{"compound": "trigonal AlB2N2Sb", "space_group": "P3m1", "method": "PET-MAD-S 1.6 (machine-learned potential)", "V/N [A^3/atom]": 11.4}
{"compound": "trigonal Sn3P2Se6", "space_group": "P-3", "method": "PET-MAD-S 1.6 (machine-learned potential)", "ΔH_f [eV/atom]": -0.22}
{"compound": "rhombohedral BiAlMg2O6", "space_group": "R3", "system": "+1.6% (0001) biaxial strain", "method": "r2SCAN", "electron effective mass [m₀]": 0.42}
{"compound": "tetragonal Cu2NdGeP", "space_group": "I4mm", "method": "r2SCAN", "net magnetization [μ_B/atom]": 0.69}